First-principles data

compound  space group  case  theory  remark  result
Ga2Ti3B4  P-6m2  -  r²SCAN  -  volume 11.6 Å³/atom
Ge2AsTe3  Immm  -  r2SCAN+rVV10  -  formation energy 0.06 eV/atom
Ir2NbTiB5  P-3m1  -  r²SCAN  -  bulk modulus 256 GPa
GaO2H2F(100) slab  P212121  against: InP  HSE06, as a correction to r2SCAN+rVV10  about 0.6 eV more on a face of like energy  ionisation energy by HSE06 9.38 eV; electron affinity by HSE06 3.41 eV